## amorphous SiO2 with 4.1 OH per nm², band of the Mo-O stretch of O bonded to Mo (one mode per cell) at the reacting site after the step O-H* + O-MoOCl3* → (O)2MoOCl2* + HCl (earlier: MoOCl4 binds at O-H and loses Cl as HCl), 1.5 nm² cell
GGA-PBEsol results
remark: not checked against measurements; one small patch, and a learned potential made the glass; another conformer than in r2SCAN+rVV10; the product may have lower forms
IIR per cell (E ⊥ surface): 0.4 km/mol

## otherwise H-covered Si(110), band of the bend of SiH bonded to three Si (mixed with the bend of SiH bonded to Ge and two Si; 4 modes per cell) beside the reacting site before the step SiH2Cl2(g) → SiH2Cl* + Cl* (at two bonded surface atoms (bare Si and bare Ge)), 1.3 nm² cell
rev-vdW-DF2 results
remark: not checked against measurements
IIR per cell (E ⊥ surface): 1.8 km/mol

## β-Si3N4(0001) with 6.0 NH2 and 6.0 NH per nm², band of the antisymmetric N-H stretch of weakly hydrogen-bonded NH2 bonded to Si (5 modes per cell) at the reacting site before the step N-MoF5* + N2H4 → N-MoF4(NHNH2)* + HF (earlier: MoF6 binds at N-H and loses F as HF; one surface proton had also moved), 1.5 nm² cell
GGA-PBEsol results
remark: not checked against measurements; rough, from few k-points
IIR per cell (in-plane, x + y): 480 km/mol

## amorphous InGaZnO4 with 6.9 OH per nm², band of the umbrella of CH3 bonded to Al (2 modes per cell) at the reacting site after the step O-H* + AlMe3 → O-AlMe2* + CH4, 1.2 nm² cell
GGA-PBEsol results
remark: not checked against measurements; one small patch, and a learned potential made the glass; the product may have lower forms; rough, from few k-points
IIR per cell (in-plane, x + y): 67 km/mol

## bare iridium (111) substrate, band of the symmetric N-H stretch of NH2 bonded to two Ir (2 modes per cell) at the reacting site after the step N2H4 → NH2* + NH2* (N2H4 dissociates at its N-N bond), simulation cell of 1.0 nm²
GGA-PBEsol results
remark: not checked against measurements; the product may have lower forms
IIR per cell (E ⊥ surface): 0.6 km/mol

## bare molybdenum (110) substrate, band of the bend of CH bonded to two C and Mo (mixed with the C-C stretch of CH bonded to two C and Mo; bend of CH bonded to two C and two Mo; the highest in wavenumber of 3 such; one mode per cell) at the reacting site after the step C5H5* → C5H4* + H* (earlier: Cp is adsorbed alone), simulation cell of 1.1 nm²
GGA-PBEsol results
remark: not checked against measurements; the product may have lower forms
IIR per cell (E ⊥ surface): 0.8 km/mol

## bare ruthenium (0001) substrate, band of the scissor of CH2 bonded to C and three Ru (one mode per cell) at the reacting site after the step ZnEt2 → ZnEt* + Et*, simulation cell of 1.0 nm²
GGA-PBEsol results
remark: not checked against measurements; the product may have lower forms
IIR per cell (E ⊥ surface): 0.1 km/mol

## hydroxylated m-HfO2(-111) surface (OH coverage: 2.3 nm⁻² terminal, 2.3 nm⁻² bridging), band of the bend of OH bonded to Hf and Ru (mixed with the antisymmetric Ru-C stretch of CH bonded to two C and Ru; the lower in wavenumber of 2 such; one mode per cell) at the reacting site after the step O-H* + Ru(EtCp)(dmpd) → O-Ru(EtCp)* + Hdmpd (dmpd = 2,4-dimethylpentadienyl), simulation cell of 1.3 nm²
r²SCAN+rVV10 results
remark: not checked against measurements; the product may have lower forms
IIR per cell (E ⊥ surface): 8.8 km/mol

## hydroxylated α-Al2O3(0001) (15.3 bridging OH/nm²), band of the Hf-O stretch of OH bonded to Hf (one mode per cell) at the reacting site after the step O-H* + O-Hf(OH)3* → (O)2Hf(OH)2* + H2O (earlier: HfCl4 binds at O-H and loses Cl as HCl, then H2O replaces the grafted group's Cl with OH, releasing HCl (three times)), simulation cell of 1.4 nm²
GGA-PBEsol results
remark: not checked against measurements; the product may have lower forms; rough, from few k-points
IIR per cell (in-plane, x + y): 85 km/mol

## bare Ta(110), band of the C-H stretch of CH bonded to two C and Ta (one mode per cell) at the reacting site after the step RuCp2 → Ru(C5H5)* + C5H5*, 1.2 nm² cell
GGA-PBEsol results
remark: not checked against measurements; the product may have lower forms
IIR per cell (E ⊥ surface): 0.0 km/mol

## H-passivated Si0.5Ge0.5(100)-2×1 surface with one H atom per dimer atom, band of the symmetric C-H stretch of CH3 bonded to Si (3 modes per cell) at the reacting site after the step Si-H* + SiMe3(NMe2) → Si-SiMe3* + HNMe2, simulation cell of 1.2 nm²
rev-vdW-DF2 results
remark: not checked against measurements; one random arrangement of the alloy; the product may have lower forms
IIR per cell (E ⊥ surface): 6.2 km/mol